Computed values

At the GGA-PBE level, cubic AgO2 (Fd-3m, No. 227) shows a density ρ of 4.912 g/cm^3, an avg. NN distance rNN of 2.107 Å, a cell length a of 9.112 Å and a mean Ag-site bond distance (CN = 6) of 2.107 Å.
According to GGA-PBEsol, tetragonal Ti2Mo2VN5 (I4mm, No. 107) has a density ρ of 7.213 g/cm^3, an avg. NN distance rNN of 2.077 Å, a cell length a of 2.972 Å, a c lattice constant of 21.30 Å and a mean Mo-site bond distance (CN = 6) of 2.130 Å.
At the GGA-PBEsol level, hexagonal ThPt5 (P6/mmm, No. 191) shows a density ρ of 18.49 g/cm^3, an avg. NN distance rNN of 2.744 Å, a cell length a of 5.345 Å, a c lattice constant of 4.382 Å and an avg. 1NN shell distance (Pt site) of 2.678 Å.
According to r²SCAN, trigonal ordered HgSe0.75Te0.25 (P3m1, No. 156) has a density ρ of 7.772 g/cm^3, an avg. NN distance rNN of 2.703 Å, a cell length a of 4.447 Å, a c lattice constant of 14.56 Å and a mean Hg-site bond distance (CN = 4) of 2.727 Å.
According to GGA-PBEsol, monoclinic LiGaS2 (Cm, No. 8) has a density ρ of 2.926 g/cm^3 and an avg. NN distance rNN of 2.262 Å. When LiGaS2 (Pna21) is measured, the density is 2.94 g/cm³ (calculated X-ray density).
According to r²SCAN, orthorhombic NbLi (Pmma, No. 51) has a density ρ of 4.710 g/cm^3, an avg. NN distance rNN of 2.629 Å, a cell length a of 4.745 Å, a unit cell dimension b of 2.675 Å, a c lattice constant of 5.548 Å and a mean Li-site bond distance (CN = 12) of 2.978 Å.
At the GGA-PBE level, trigonal PbHgS2 (P3m1, No. 156) shows a density ρ of 6.251 g/cm^3, an avg. NN distance rNN of 2.661 Å, a cell length a of 4.273 Å, a c lattice constant of 7.928 Å and a mean Hg-site bond distance (CN = 4) of 2.607 Å.
At the rev-vdW-DF2 level, rhombohedral AuGaO2 (R3m, No. 160) shows a density ρ of 9.142 g/cm^3, an avg. NN distance rNN of 1.967 Å, a cell length a of 3.116 Å, a c lattice constant of 19.36 Å and a mean Au-site bond distance (CN = 3) of 2.380 Å.
According to r2SCAN+rVV10, tetragonal CdGeO2 (P4mm, No. 99) has a density ρ of 6.559 g/cm^3, an avg. NN distance rNN of 2.067 Å, a cell length a of 3.679 Å, a c lattice constant of 4.061 Å and a mean Ge-site bond distance (CN = 4) of 2.005 Å.
According to LDA, rhombohedral ordered Mg0.5Zn0.5Te (R3m, No. 160) has a density ρ of 4.820 g/cm^3, an avg. NN distance rNN of 2.644 Å, a cell length a of 4.361 Å, a c lattice constant of 21.64 Å and a mean Mg-site bond distance (CN = 4) of 2.731 Å.
At the r²SCAN level, trigonal CsBiMo2O8 (P-3m1, No. 164) shows a density ρ of 4.157 g/cm^3, an avg. NN distance rNN of 1.931 Å, a cell length a of 6.076 Å, a c lattice constant of 8.268 Å and a mean Bi-site bond distance (CN = 6) of 2.324 Å.
At the GGA-PBEsol level, rock-salt AgF (Fm-3m) shows a density ρ of 7.248 g/cm^3, an avg. NN distance rNN of 2.440 Å, a cell length a of 4.881 Å and a mean Ag-site bond distance (CN = 6) of 2.440 Å. When it is measured, the density is 7.076 g/cm³ (rock salt (B1)) and a = 4.92 Å (rocksalt, 298 K).